Relaxed structures from a DFT study of these cases:
- an As dangling bond (backed by two Ga) with added SH near the interface of Al2O3 on As-terminated GaAs(001)
- an As dangling bond (backed by two Ga) near the interface of Al2O3 on As-terminated GaAs(001)

They can include metastable forms and reference structures, such as a clean host or a free molecule. Learned potentials proposed many of the starting structures, and made any amorphous part.

A periodic cell (Al56As56Ga48H4O78S), relaxed in r2SCAN:
243
Lattice="11.3358 0 0 0 11.3358 0 -0.0883 -0.3394 31.3893" pbc="T T T"
As 9.641 3.451 0.055
As 3.648 3.525 0.272
As 1.141 6.527 0.277
As 7.546 7.288 0.324
As 0.884 0.395 0.38
H 0.071 5.471 0.504
As 10.337 10.016 0.559
As 4.864 10.145 0.738
As 6.572 0.581 0.922
Ga 8.582 5.264 1.404
Ga 11.171 2.508 1.636
Ga 2.714 5.264 1.7
Ga 5.384 2.669 1.759
Ga 0.043 8.058 1.817
Ga 5.899 8.165 1.878
Ga 2.76 11.009 1.89
Ga 8.58 10.931 2.08
As 7.074 3.962 3.012
As 4.236 6.735 3.056
As 9.84 6.67 3.124
As 1.32 3.845 3.159
As 4.125 1.158 3.288
As 9.937 1.152 3.3
As 1.439 9.479 3.257
As 7.144 9.529 3.45
Ga 5.645 5.32 4.501
Ga 8.408 2.561 4.581
Ga 11.267 5.287 4.561
Ga 2.863 8.064 4.622
Ga -0.004 10.964 4.64
Ga 2.707 2.535 4.685
Ga 8.542 8.034 4.718
Ga 5.603 11.026 4.661
As 7.044 1.106 6.027
As 4.214 3.946 6
As 9.846 3.92 6.03
As 1.383 6.678 6.002
As 7.016 6.678 6.047
As 4.206 9.556 6.037
As 1.362 1.053 6.083
As 9.924 9.542 6.058
Ga 5.608 2.511 7.421
Ga 0.001 8.119 7.438
Ga 5.626 8.146 7.447
Ga 8.464 10.981 7.436
Ga 11.253 2.478 7.451
Ga 2.791 5.314 7.459
Ga 8.438 5.296 7.473
Ga 2.794 10.971 7.474
As 9.876 6.735 8.843
As 4.218 1.084 8.851
As 9.857 1.063 8.879
As 1.353 3.89 8.864
As 7.015 3.884 8.871
As 4.194 6.75 8.872
As 1.378 9.539 8.867
As 7.039 9.566 8.861
Ga 2.791 2.486 10.275
Ga 8.424 2.475 10.292
Ga 5.61 5.32 10.265
Ga 11.259 5.313 10.276
Ga 8.454 8.131 10.27
Ga 2.776 8.151 10.308
Ga 11.284 10.95 10.266
Ga 5.631 11.01 10.277
As 1.385 1.029 11.651
As 7.044 1.064 11.734
As 4.197 3.937 11.691
As 9.79 3.946 11.696
As 1.349 6.709 11.702
As 7.047 6.692 11.694
As 4.193 9.604 11.684
As 9.844 9.55 11.688
Ga 11.251 2.471 12.948
Ga 5.62 8.149 13.016
Ga 5.643 2.554 13.099
Ga 2.765 5.316 13.149
Ga 11.22 8.094 13.088
Ga 2.817 11.027 13.154
Ga 8.461 10.956 13.154
Ga 8.373 5.295 13.253
As 9.91 1.122 14.443
As 1.305 3.792 14.401
As 1.302 9.537 14.446
As 4.251 1.19 14.518
As 4.228 6.824 14.501
As 6.974 9.499 14.504
As 9.836 6.741 14.626
As 6.955 3.856 14.729
Ga 0.056 11.096 15.84
Ga 11.173 5.078 15.862
Ga 2.757 8.234 15.891
Ga 5.705 11.082 15.894
Ga 2.739 2.537 15.981
Ga 8.39 8.182 16.033
Ga 8.524 2.374 16.062
Ga 5.368 5.301 16.058
As 1.768 6.211 16.954
As 9.483 10.149 17.119
As 3.704 10.215 17.153
As 7.538 0.465 17.446
As 1.817 0.623 17.382
As 10.122 3.573 17.45
As 3.505 4.412 17.459
As 7.034 6.636 17.517
S 5.111 2.118 17.972
H 6.013 3.1 18.114
H 1.201 6.528 18.321
Al 8.746 5.192 18.59
Al 10.049 9.885 19.44
Al 4.305 10.259 19.517
O 9.8 6.107 19.671
Al 6.43 7.39 19.738
O 10.921 8.363 19.886
O 5.103 8.714 19.996
O 5.416 0.194 20.182
O 8.274 4.321 20.159
O 2.265 7.481 20.212
O 8.454 10.129 20.174
O 2.617 10.309 20.162
Al 4.551 1.859 20.326
O 2.759 1.987 20.256
Al 7.288 0.093 20.398
Al 1.528 0.583 20.417
Al 1.23 9.079 20.365
O 0.1 10.667 20.392
O 5.584 3.354 20.531
O 5.172 6.268 20.476
O 8.264 1.592 20.596
O 0.289 1.964 20.619
O 0.414 4.623 20.611
Al 3.971 7.551 20.694
O 2.903 4.686 20.837
Al 1.605 5.899 20.79
O 7.797 7.736 20.79
Al 7.315 3.096 20.889
Al 1.596 3.256 20.939
Al 9.952 4.751 20.922
Al 9.645 7.419 20.889
Al 4.647 4.727 21.198
Al 10.019 1.658 21.303
Al 7.932 9.202 21.906
O 9.737 3.266 22.09
O 9.675 8.876 22.145
O 1.099 9.044 22.14
O 4.482 1.73 22.235
O 9.794 6.058 22.157
O 7.279 10.882 22.189
O 1.828 0.61 22.274
O 3.798 7.73 22.428
Al 10.984 10.117 22.391
O 10.184 0.39 22.503
O 1.374 6.365 22.507
O 7.075 2.929 22.658
Al 3.508 0.43 22.943
O 1.533 3.438 22.887
O 4.897 4.576 22.904
Al 2.11 7.917 23.009
O 4.203 10.252 22.952
O 6.724 8.485 23.173
Al 4.982 8.808 23.264
Al 5.466 2.623 23.414
Al 8.634 3.058 23.465
Al 1.419 1.787 23.564
Al 1.368 5.052 23.697
Al 7.565 0.222 23.801
Al 9.591 5.94 23.883
O 11.262 10.319 24.186
O 8.702 1.539 24.27
O 6.049 0.935 24.366
O 8.564 4.519 24.396
Al 10.11 0.395 24.543
O 2.839 1.138 24.463
O 8.805 7.386 24.461
O 0.037 1.781 24.605
Al 4.646 5.058 24.626
O 11.153 5.368 24.633
O 2.797 5.6 24.608
O 8.716 10.4 24.587
O 2.101 8.475 24.668
Al 6.773 7.652 24.832
O 4.972 3.305 24.948
O 4.962 8.222 24.934
O 6.337 5.926 25.059
Al 9.161 8.872 25.36
Al 0.827 9.51 25.402
Al 3.528 8.993 25.804
Al 7.561 4.892 25.861
Al 5.652 0.359 25.995
O 4.301 10.579 25.954
Al 2.912 0.541 26.152
O 7.61 8.501 26.274
O 10.777 8.74 26.297
Al 0.041 1.981 26.384
Al 2.763 6.02 26.394
O 1.958 10.351 26.386
O 10.364 0.507 26.501
O 4.187 5.03 26.508
Al 10.867 5.106 26.451
O 9.056 5.627 26.637
Al 4.771 3.369 26.722
O 4.503 1.502 26.841
O 1.766 1.863 26.81
O 7.034 0.051 26.923
O 10.668 3.461 26.946
O 6.601 3.818 26.96
O 1.159 5.613 26.975
O 3.199 7.676 26.968
Al 7.749 8.38 28.001
Al 11.157 8.675 28.113
Al 10.376 0.316 28.271
O 3.789 3.135 28.425
Al 8.886 5.642 28.417
O 7.463 6.716 28.506
Al 6.983 0.124 28.64
Al 1.784 2.356 28.559
O 9.447 8.589 28.621
Al 4.482 1.378 28.744
O 11.252 1.771 28.724
Al 6.853 3.556 28.734
O 10.589 5.487 28.744
O 1.077 7.612 28.693
O 0.233 10.334 28.665
Al 2.995 7.701 28.762
O 8.522 4.001 28.879
Al 1.079 5.73 28.917
O 5.181 -0.257 28.988
O 6.273 1.915 28.991
O 8.846 0.011 29.105
O 2.701 0.88 29.079
Al 10.595 3.53 29.097
O 2.946 5.89 29.075
O 1.119 3.885 29.153
O 7.153 9.527 29.227
O 4.88 7.781 29.288
O 5.695 4.841 29.393
O 2.976 9.421 29.377
Al 3.936 4.477 29.631
Al 1.786 10.739 29.559
Al 6.135 6.551 29.743
Al 4.789 9.536 29.738
Al 8.844 9.729 29.95
H 6.862 0.408 30.855

A periodic cell (Al56As56Ga48H4O78S, charge +1, net moment 1 μB), relaxed in r2SCAN:
243
Lattice="11.3358 0 0 0 11.3358 0 -0.0883 -0.3394 31.3893" pbc="T T T"
As 9.623 3.471 0.049
As 3.628 3.521 0.276
As 1.112 6.529 0.269
As 7.545 7.32 0.312
As 0.871 0.412 0.378
H 0.048 5.476 0.523
As 10.328 10.032 0.562
As 4.854 10.164 0.739
As 6.564 0.596 0.918
Ga 8.58 5.293 1.392
Ga 11.163 2.53 1.622
Ga 2.703 5.28 1.687
Ga 5.38 2.684 1.753
Ga 0.036 8.08 1.807
Ga 5.896 8.19 1.872
Ga 2.754 11.033 1.883
Ga 8.574 10.952 2.078
As 7.069 3.991 2.993
As 4.232 6.754 3.038
As 1.313 3.865 3.149
As 9.838 6.693 3.116
As 1.437 9.499 3.245
As 4.122 1.178 3.282
As 9.932 1.178 3.29
As 7.14 9.551 3.446
Ga 5.645 5.345 4.481
Ga 11.268 5.312 4.547
Ga 8.405 2.595 4.56
Ga 2.865 8.088 4.602
Ga -0.003 10.989 4.62
Ga 5.602 11.05 4.65
Ga 2.708 2.561 4.671
Ga 8.545 8.059 4.705
As 7.044 1.142 6.006
As 9.847 3.948 6.016
As 4.219 3.973 5.983
As 1.388 6.704 5.986
As 7.018 6.702 6.032
As 4.204 9.58 6.024
As 9.928 9.569 6.042
As 1.363 1.077 6.066
Ga 5.607 2.538 7.404
Ga 11.258 2.507 7.426
Ga 2.803 5.343 7.433
Ga 0.012 8.149 7.415
Ga 5.632 8.175 7.422
Ga 8.474 11.026 7.398
Ga 8.445 5.328 7.453
Ga 2.795 10.997 7.454
As 4.207 1.117 8.839
As 1.367 3.917 8.834
As 7.03 3.904 8.85
As 9.887 6.769 8.823
As 7.039 9.625 8.815
As 9.877 1.085 8.861
As 4.204 6.778 8.853
As 1.384 9.566 8.857
Ga 5.625 5.341 10.226
Ga 11.287 5.343 10.235
Ga 8.472 8.214 10.2
Ga 5.629 11.046 10.244
Ga 2.775 2.51 10.265
Ga 8.448 2.499 10.259
Ga 2.791 8.18 10.286
Ga 11.303 10.981 10.257
As 7.063 6.78 11.59
As 1.381 1.055 11.684
As 7.057 1.088 11.7
As 4.204 3.957 11.658
As 9.842 3.959 11.654
As 1.367 6.736 11.683
As 4.194 9.649 11.67
As 9.853 9.593 11.679
Ga 11.222 2.468 12.998
Ga 5.668 2.584 13.045
Ga 5.624 8.172 12.953
Ga 2.782 5.33 13.113
Ga 8.46 5.432 13.067
Ga 11.252 8.141 13.055
Ga 8.448 10.986 13.135
Ga 2.837 11.056 13.177
As 1.373 3.769 14.396
As 4.348 1.205 14.548
As 9.797 1.169 14.521
As 6.98 4.1 14.473
As 4.229 6.865 14.455
As 7.013 9.454 14.465
As 1.28 9.579 14.475
As 9.922 6.736 14.582
Ga 11.282 5.093 15.841
Ga 8.517 2.846 15.881
Ga 2.762 8.226 15.877
Ga 5.652 10.908 15.863
Ga 0.006 11.15 15.875
Ga 2.809 2.525 15.983
Ga 5.448 5.376 15.982
Ga 8.416 8.092 15.989
As 1.919 6.115 16.982
As 9.522 9.975 17.161
As 3.642 10.203 17.164
As 1.808 0.648 17.387
As 10.171 3.654 17.42
As 3.692 4.398 17.423
S 6.699 2.49 17.465
As 7.036 6.657 17.512
As 7.389 -0.142 17.667
H 1.395 6.355 18.381
H 7.588 2.579 18.464
Al 8.72 5.202 18.596
Al 10.093 9.811 19.487
Al 4.285 10.271 19.508
O 9.748 6.095 19.71
Al 6.418 7.405 19.745
O 10.945 8.301 19.975
O 5.089 8.73 20.02
O 5.337 0.31 20.091
O 8.227 4.285 20.142
O 2.263 7.477 20.24
O 2.621 10.313 20.187
Al 7.302 0.031 20.336
O 2.74 1.979 20.273
O 8.56 10.117 20.281
Al 1.506 0.562 20.443
Al 1.244 9.066 20.416
O 0.126 10.635 20.372
O 8.241 1.56 20.546
O 5.489 3.251 20.454
O 5.157 6.256 20.466
Al 4.458 1.795 20.6
O 0.265 1.943 20.614
O 0.372 4.617 20.624
Al 3.967 7.549 20.722
Al 7.254 3.045 20.842
O 2.863 4.673 20.824
Al 1.569 5.898 20.807
O 7.778 7.742 20.808
Al 9.904 4.726 20.943
Al 1.546 3.253 20.961
Al 9.625 7.389 20.952
Al 4.613 4.7 21.163
Al 9.99 1.618 21.296
Al 7.931 9.193 21.944
O 9.697 3.227 22.072
O 9.746 6.012 22.194
O 9.669 8.822 22.224
O 1.107 9.05 22.188
O 7.205 10.866 22.155
O 1.791 0.607 22.3
O 4.407 1.688 22.367
O 10.168 0.352 22.493
O 1.335 6.357 22.522
O 3.787 7.703 22.457
Al 10.962 10.077 22.453
O 7.025 2.882 22.613
O 1.49 3.428 22.9
O 4.871 4.53 22.874
O 4.181 10.229 22.947
Al 3.424 0.369 23.044
Al 2.097 7.892 23.049
O 6.706 8.483 23.196
Al 4.965 8.792 23.291
Al 8.587 3.032 23.44
Al 5.462 2.587 23.47
Al 1.36 1.783 23.595
Al 1.322 5.046 23.723
Al 7.521 0.192 23.781
Al 9.547 5.907 23.924
O 8.656 1.51 24.238
O 11.24 10.323 24.231
O 6.026 0.924 24.383
O 8.506 4.479 24.387
O 2.753 1.107 24.517
O 8.759 7.361 24.483
Al 10.064 0.384 24.576
O -0.027 1.786 24.626
Al 4.615 5.045 24.61
O 2.773 5.601 24.599
O 8.678 10.376 24.57
O 11.113 5.352 24.667
O 2.078 8.472 24.699
Al 6.752 7.635 24.851
O 4.949 3.302 24.964
O 6.299 5.906 25.043
O 4.941 8.217 24.958
Al 9.128 8.853 25.371
Al 0.8 9.499 25.445
Al 3.507 8.984 25.834
Al 7.512 4.865 25.858
Al 5.623 0.353 26.019
O 4.266 10.579 25.955
Al 2.869 0.531 26.21
O 7.577 8.502 26.285
O 10.739 8.724 26.315
Al -0.009 1.973 26.414
Al 2.746 6.018 26.397
O 1.93 10.332 26.437
O 10.312 0.496 26.517
O 4.162 5.026 26.501
Al 10.833 5.111 26.509
O 8.998 5.608 26.619
Al 4.736 3.369 26.742
O 1.719 1.863 26.83
O 7.009 0.046 26.938
O 4.468 1.499 26.853
O 10.618 3.454 26.974
O 6.563 3.806 26.974
O 1.152 5.596 26.977
O 3.182 7.665 26.988
Al 7.709 8.384 28.012
Al 11.118 8.662 28.138
Al 10.334 0.296 28.292
O 3.764 3.139 28.434
Al 8.84 5.647 28.399
O 7.421 6.717 28.5
Al 1.739 2.352 28.578
O 9.405 8.583 28.64
Al 6.951 0.122 28.656
O 11.21 1.757 28.726
Al 6.825 3.554 28.75
O 10.56 5.507 28.662
O 1.052 7.606 28.699
O 0.197 10.322 28.679
Al 4.452 1.383 28.762
Al 2.971 7.694 28.781
O 8.495 4.008 28.882
Al 1.057 5.725 28.919
O 5.147 -0.255 28.991
O 6.244 1.914 29.005
O 8.807 -0.004 29.128
O 2.67 0.876 29.077
Al 10.546 3.521 29.073
O 2.921 5.883 29.089
O 1.067 3.883 29.157
O 7.104 9.521 29.24
O 4.849 7.775 29.305
O 5.673 4.841 29.41
O 2.952 9.416 29.389
Al 3.914 4.476 29.644
Al 1.758 10.731 29.562
Al 4.771 9.535 29.744
Al 6.109 6.553 29.753
Al 8.796 9.711 29.979
H 6.851 0.425 30.851

A periodic cell (Al56As56Ga48H4O78S, charge +2), relaxed in r2SCAN:
243
Lattice="11.3358 0 0 0 11.3358 0 -0.0883 -0.3394 31.3893" pbc="T T T"
As 9.619 3.473 0.051
As 3.624 3.513 0.283
As 1.109 6.527 0.271
As 7.551 7.332 0.306
As 0.871 0.418 0.38
H 0.047 5.475 0.54
As 10.334 10.037 0.564
As 4.857 10.172 0.74
As 6.57 0.601 0.916
Ga 8.588 5.305 1.387
Ga 11.171 2.537 1.615
Ga 5.389 2.689 1.749
Ga 2.709 5.285 1.683
Ga 0.043 8.089 1.803
Ga 5.904 8.202 1.868
Ga 2.761 11.043 1.88
Ga 8.582 10.961 2.075
As 7.078 4.001 2.985
As 4.242 6.762 3.029
As 1.32 3.873 3.145
As 9.846 6.704 3.112
As 1.446 9.508 3.24
As 4.131 1.187 3.279
As 9.942 1.188 3.283
As 7.149 9.56 3.442
Ga 8.419 2.607 4.546
Ga 11.279 5.324 4.536
Ga 5.656 5.356 4.468
Ga 2.878 8.098 4.589
Ga 0.009 11 4.608
Ga 5.612 11.061 4.64
Ga 2.719 2.572 4.662
Ga 8.556 8.07 4.696
As 7.06 1.152 5.992
As 4.232 3.985 5.973
As 9.86 3.959 6.005
As 1.403 6.715 5.974
As 7.029 6.713 6.022
As 4.217 9.59 6.013
As 9.941 9.583 6.032
As 1.376 1.089 6.056
Ga 11.275 2.522 7.408
Ga 5.629 2.551 7.379
Ga 8.461 5.341 7.434
Ga 2.818 5.357 7.417
Ga 0.029 8.163 7.393
Ga 5.646 8.187 7.406
Ga 2.809 11.009 7.434
Ga 8.488 11.039 7.382
As 4.234 1.127 8.812
As 9.889 1.105 8.846
As 1.384 3.932 8.823
As 7.047 3.919 8.833
As 4.22 6.792 8.842
As 9.907 6.783 8.804
As 1.399 9.579 8.841
As 7.058 9.632 8.805
Ga 2.814 2.527 10.226
Ga 8.469 2.525 10.239
Ga 5.645 5.355 10.204
Ga 11.305 5.364 10.214
Ga 8.492 8.218 10.179
Ga -0.02 10.999 10.223
Ga 5.646 11.056 10.218
Ga 2.805 8.195 10.264
As 1.419 1.068 11.632
As 4.23 3.974 11.643
As 9.855 3.992 11.645
As 7.091 6.781 11.583
As 7.073 1.108 11.675
As 1.383 6.753 11.671
As 9.871 9.607 11.655
As 4.215 9.658 11.652
Ga 11.291 2.508 12.918
Ga 5.646 8.177 12.921
Ga 5.696 2.601 13.02
Ga 11.266 8.162 13.03
Ga 2.808 5.35 13.088
Ga 8.472 5.448 13.088
Ga 8.457 11 13.087
Ga 2.843 11.064 13.135
As 9.899 1.16 14.412
As 1.389 3.806 14.373
As 4.266 6.871 14.44
As 7.023 9.475 14.44
As 4.328 1.243 14.503
As 7.003 4.08 14.506
As 1.308 9.578 14.46
As 9.932 6.793 14.593
Ga 8.729 2.865 15.71
Ga 0.075 -0.141 15.831
Ga -0.008 5.162 15.818
Ga 5.548 10.881 15.754
Ga 2.796 8.233 15.857
Ga 2.81 2.553 15.959
Ga 5.466 5.393 15.983
Ga 8.427 8.157 16.001
As 1.97 6.133 16.979
As 9.518 10.112 17.158
As 3.629 10.215 17.175
As 1.825 0.68 17.379
S 7.168 2.009 17.435
As 10.215 3.713 17.385
As 3.708 4.399 17.419
As 7.045 6.688 17.524
As 7.264 11.104 17.674
H 8.056 2.323 18.403
H 1.44 6.37 18.373
Al 8.733 5.218 18.593
Al 10.043 9.835 19.508
Al 4.253 10.265 19.538
O 9.745 6.086 19.728
Al 6.394 7.387 19.77
O 10.893 8.315 19.957
O 5.063 8.722 20.023
O 5.328 0.299 20.119
O 8.228 4.249 20.101
O 2.226 7.466 20.248
O 2.585 10.303 20.188
O 2.723 1.961 20.288
O 8.479 10.093 20.27
Al 7.253 0.015 20.45
O 5.481 3.238 20.443
Al 1.198 9.059 20.418
O 0.097 10.64 20.367
Al 1.483 0.552 20.483
O 8.21 1.534 20.546
O 5.127 6.248 20.471
Al 4.439 1.791 20.627
O 0.247 1.936 20.63
O 0.356 4.602 20.636
Al 3.934 7.542 20.731
O 2.847 4.658 20.835
Al 1.551 5.882 20.831
O 7.754 7.715 20.832
Al 7.246 3.04 20.851
Al 1.53 3.241 20.986
Al 9.891 4.715 20.959
Al 9.604 7.382 20.964
Al 4.597 4.689 21.175
Al 9.977 1.605 21.316
Al 7.897 9.154 21.986
O 9.662 3.214 22.074
O 9.722 6.001 22.205
O 9.642 8.818 22.223
O 1.068 9.036 22.19
O 7.196 10.842 22.213
O 1.775 0.598 22.324
O 4.392 1.686 22.386
O 10.141 0.335 22.499
O 1.311 6.345 22.538
O 3.753 7.7 22.463
Al 10.933 10.065 22.489
O 7.012 2.867 22.617
O 1.47 3.419 22.917
O 4.863 4.519 22.882
O 4.182 10.23 22.91
Al 3.414 0.361 23.068
Al 2.065 7.884 23.063
O 6.671 8.46 23.21
Al 4.931 8.784 23.306
Al 5.45 2.58 23.49
Al 8.568 3.02 23.461
Al 1.345 1.775 23.625
Al 1.302 5.037 23.748
Al 7.511 0.179 23.838
Al 9.525 5.9 23.943
O 8.646 1.5 24.261
O 11.226 10.32 24.252
O 6.01 0.922 24.401
O 8.481 4.471 24.396
O 2.742 1.098 24.535
O 8.742 7.361 24.488
Al 10.051 0.375 24.625
Al 4.598 5.039 24.625
O 2.758 5.598 24.61
O 8.671 10.361 24.601
O -0.043 1.776 24.652
O 11.092 5.346 24.681
O 2.057 8.475 24.706
Al 6.719 7.627 24.873
O 4.93 3.297 24.976
O 4.911 8.214 24.971
O 6.278 5.899 25.054
Al 9.108 8.835 25.404
Al 0.781 9.491 25.471
Al 7.492 4.859 25.874
Al 3.48 8.985 25.857
Al 5.604 0.351 26.04
O 4.251 10.577 25.952
Al 2.855 0.529 26.232
O 7.551 8.489 26.3
O 10.722 8.712 26.335
Al -0.026 1.966 26.45
Al 2.733 6.013 26.414
O 10.297 0.482 26.536
O 4.149 5.021 26.511
Al 10.816 5.112 26.532
O 1.923 10.32 26.454
O 8.977 5.608 26.624
O 1.709 1.862 26.84
Al 4.719 3.365 26.758
O 7 0.041 26.942
O 4.452 1.495 26.867
O 10.594 3.452 26.985
O 6.546 3.798 26.986
O 1.14 5.589 26.985
O 3.164 7.661 27.001
Al 7.686 8.375 28.029
Al 11.099 8.65 28.163
Al 10.319 0.281 28.314
O 3.745 3.135 28.444
Al 8.823 5.644 28.406
O 7.399 6.706 28.504
Al 1.736 2.352 28.589
Al 6.939 0.118 28.664
O 11.197 1.75 28.718
O 10.546 5.509 28.654
O 1.04 7.599 28.714
O 9.382 8.574 28.653
O 0.186 10.311 28.692
Al 4.44 1.379 28.779
Al 6.812 3.549 28.762
Al 2.959 7.688 28.797
O 8.482 4.005 28.888
Al 1.044 5.72 28.931
O 5.135 -0.26 28.989
O 6.232 1.908 29.013
O 8.789 -0.019 29.143
O 2.659 0.87 29.081
Al 10.53 3.515 29.074
O 2.909 5.875 29.094
O 1.049 3.877 29.164
O 4.836 7.765 29.315
O 7.079 9.513 29.252
O 5.661 4.833 29.424
O 2.946 9.411 29.398
Al 1.751 10.723 29.57
Al 3.902 4.471 29.655
Al 4.77 9.528 29.747
Al 6.096 6.545 29.764
Al 8.771 9.694 30.001
H 6.851 0.433 30.848

A periodic cell (Al56As56Ga48H4O78S), relaxed in r2SCAN:
243
Lattice="11.3358 0 0 0 11.3358 0 -0.0883 -0.3394 31.3893" pbc="T T T"
As 9.592 3.426 0.184
As 3.643 3.538 0.279
As 1.159 6.553 0.303
As 7.533 7.291 0.341
As 0.876 0.404 0.393
H 0.088 5.497 0.525
As 10.327 10.027 0.561
As 4.857 10.15 0.739
As 6.564 0.588 0.928
Ga 8.554 5.293 1.465
Ga 11.183 2.498 1.706
Ga 2.72 5.273 1.716
Ga 5.376 2.678 1.764
Ga 0.039 8.072 1.833
Ga 5.889 8.172 1.888
Ga 2.756 11.016 1.898
Ga 8.572 10.936 2.086
As 7.057 3.963 3.042
As 4.234 6.741 3.076
As 9.839 6.688 3.149
As 1.329 3.856 3.184
As 9.927 1.139 3.334
As 4.122 1.164 3.295
As 1.435 9.49 3.271
As 7.136 9.535 3.458
Ga 5.635 5.325 4.524
Ga 8.401 2.562 4.602
Ga 11.264 5.293 4.579
Ga 2.856 8.07 4.634
Ga 2.709 2.534 4.703
Ga 8.533 8.045 4.734
Ga -0.007 10.959 4.665
Ga 5.597 11.031 4.67
As 7.037 1.107 6.042
As 4.209 3.949 6.019
As 9.842 3.923 6.043
As 1.38 6.684 6.016
As 4.202 9.561 6.047
As 1.36 1.056 6.098
As 7.012 6.683 6.062
As 9.917 9.543 6.079
Ga 5.604 2.513 7.435
Ga 8.458 10.985 7.449
Ga 11.25 2.482 7.462
Ga 2.785 5.316 7.472
Ga 8.434 5.299 7.484
Ga -0.004 8.119 7.453
Ga 5.621 8.151 7.457
Ga 2.792 10.973 7.485
As 4.215 1.085 8.862
As 9.854 1.065 8.889
As 1.349 3.893 8.874
As 7.012 3.886 8.88
As 9.871 6.734 8.855
As 4.19 6.753 8.881
As 1.375 9.54 8.876
As 7.034 9.568 8.871
Ga 2.788 2.487 10.283
Ga 8.422 2.477 10.299
Ga 5.607 5.322 10.271
Ga 11.255 5.314 10.285
Ga 8.449 8.132 10.277
Ga 2.772 8.152 10.315
Ga 5.627 11.01 10.286
Ga 11.281 10.951 10.272
As 1.383 1.029 11.656
As 7.042 1.064 11.738
As 4.195 3.938 11.695
As 9.787 3.947 11.702
As 1.346 6.709 11.707
As 7.043 6.692 11.699
As 9.842 9.55 11.691
As 4.189 9.604 11.689
Ga 11.249 2.471 12.949
Ga 5.615 8.148 13.019
Ga 5.641 2.554 13.099
Ga 11.218 8.094 13.091
Ga 2.763 5.316 13.151
Ga 2.815 11.026 13.157
Ga 8.459 10.954 13.155
Ga 8.37 5.295 13.256
As 9.908 1.12 14.439
As 1.303 3.791 14.4
As 1.3 9.536 14.448
As 4.25 1.191 14.516
As 4.223 6.823 14.504
As 6.972 9.498 14.501
As 9.835 6.739 14.626
As 6.953 3.854 14.728
Ga 0.054 11.097 15.837
Ga 11.172 5.077 15.861
Ga 2.752 8.232 15.895
Ga 5.706 11.082 15.888
Ga 2.736 2.536 15.976
Ga 8.387 8.18 16.028
Ga 8.522 2.371 16.056
Ga 5.365 5.296 16.055
As 1.766 6.206 16.956
As 9.479 10.148 17.109
As 3.706 10.216 17.144
As 7.538 0.465 17.44
As 1.818 0.622 17.377
As 10.124 3.563 17.442
As 3.509 4.402 17.457
As 7.034 6.629 17.504
S 5.122 2.131 17.966
H 6.036 3.101 18.116
H 1.187 6.516 18.32
Al 8.745 5.184 18.573
Al 10.054 9.888 19.426
Al 4.315 10.262 19.503
O 9.806 6.102 19.641
Al 6.431 7.388 19.72
O 10.925 8.361 19.863
O 5.112 8.716 19.977
O 8.281 4.317 20.146
O 2.628 10.303 20.144
O 5.422 0.198 20.173
O 2.769 1.987 20.24
O 2.277 7.483 20.184
O 8.461 10.133 20.165
Al 4.561 1.866 20.319
Al 1.238 9.076 20.339
Al 7.292 0.092 20.396
Al 1.542 0.577 20.403
O 0.113 10.662 20.369
O 5.593 3.361 20.531
O 5.176 6.27 20.466
O 8.264 1.593 20.6
O 0.3 1.956 20.623
O 0.422 4.62 20.589
Al 3.978 7.557 20.678
O 2.913 4.683 20.816
Al 1.617 5.898 20.753
O 7.798 7.736 20.768
Al 7.322 3.101 20.892
Al 1.605 3.255 20.92
Al 9.96 4.747 20.899
Al 9.645 7.416 20.856
Al 4.652 4.732 21.196
Al 10.024 1.653 21.302
Al 7.934 9.193 21.896
O 9.744 3.266 22.081
O 9.789 6.059 22.122
O 9.677 8.857 22.122
O 1.107 9.037 22.114
O 4.498 1.739 22.228
O 7.276 10.872 22.182
O 1.865 0.594 22.252
O 3.805 7.732 22.413
Al 10.984 10.091 22.368
O 10.178 0.358 22.475
O 1.398 6.364 22.47
O 7.083 2.953 22.662
Al 3.541 0.426 22.936
O 1.551 3.437 22.866
O 4.891 4.587 22.907
O 4.233 10.248 22.942
Al 2.116 7.916 22.989
O 6.732 8.47 23.167
Al 4.992 8.795 23.259
Al 5.473 2.638 23.414
Al 1.454 1.778 23.523
Al 8.647 3.068 23.467
Al 1.387 5.057 23.661
Al 7.559 0.221 23.792
Al 9.594 5.96 23.844
O 8.711 1.531 24.241
O 11.242 10.272 24.164
O 6.049 0.941 24.358
O 2.859 1.14 24.45
O 8.588 4.535 24.397
Al 10.109 0.367 24.498
O 0.059 1.711 24.525
O 8.812 7.389 24.459
Al 4.652 5.066 24.635
O 11.171 5.419 24.567
O 2.789 5.597 24.611
O 2.105 8.47 24.648
O 8.705 10.395 24.577
Al 6.782 7.65 24.835
O 4.965 8.212 24.929
O 4.989 3.316 24.954
O 6.356 5.924 25.071
Al 9.167 8.875 25.361
Al 0.825 9.496 25.387
Al 3.526 8.987 25.793
Al 7.592 4.9 25.873
O 4.3 10.574 25.942
Al 5.645 0.362 25.986
Al 2.909 0.535 26.141
Al 0.046 1.97 26.28
Al 10.878 5.082 26.346
O 7.619 8.494 26.282
O 10.779 8.745 26.299
Al 2.743 6.013 26.401
O 1.957 10.342 26.366
O 10.375 0.508 26.48
O 4.182 5.037 26.507
Al 4.779 3.378 26.729
O 10.674 3.446 26.713
O 9.098 5.628 26.666
O 4.491 1.502 26.831
O 1.74 1.836 26.809
O 7.025 0.055 26.915
O 6.617 3.832 26.97
O 1.122 5.617 26.984
O 3.179 7.676 26.962
Al 7.763 8.368 28.011
Al 11.158 8.707 28.111
Al 10.361 0.367 28.254
O 3.81 3.147 28.413
Al 8.912 5.606 28.443
O 7.49 6.703 28.526
Al 6.968 0.131 28.63
Al 1.706 2.346 28.552
O 9.454 8.61 28.626
Al 4.463 1.389 28.736
Al 6.85 3.555 28.746
O 1.058 7.619 28.696
O 0.224 10.375 28.661
O 11.188 1.839 28.764
Al 2.98 7.704 28.758
O 8.522 3.977 28.93
O 10.579 5.438 28.909
Al 1.058 5.728 28.918
O 5.164 -0.252 28.984
O 6.262 1.914 28.988
O 8.835 0.035 29.093
O 2.674 0.9 29.083
O 2.929 5.892 29.058
O 1.127 3.883 29.211
O 7.155 9.531 29.222
O 4.875 7.782 29.286
Al 10.595 3.554 29.377
O 5.689 4.846 29.399
O 2.963 9.426 29.376
Al 3.925 4.48 29.622
Al 1.777 10.75 29.566
Al 6.138 6.551 29.745
Al 4.779 9.539 29.735
Al 8.848 9.759 29.936
H 6.855 0.411 30.861
